First-principles data

According to r2SCAN+rVV10, a (100)-oriented monoclinic ScAs₃S₆ surface (P2₁/m, monoclinic) (As termination above 2 S) has an outward displacement of the outermost As atoms relative to the slab centre of -0.04 Å.
At the r2SCAN with HSE06 band edges level, Si on Ge's site in alpha-cristobalite GeO2 (P41212) (in the growth that favours it most) shows an E_f(q = 0, E_F = E_VBM) of 0.01 eV.